[r2SCAN+rVV10] P63/mmc Cr2AlC(0001) on Fm-3m Al(111): work of separation = 5.07 J/m², shortest distance across = 2.61 Å, contact potential = 0.634 eV
[r2SCAN+rVV10] LiPd (101̄0) [P6̄m2] on top of AlAs (110) [F4̄3m] (remark: this method failed a lab check: work of separation): work of separation = 2.07 J/m²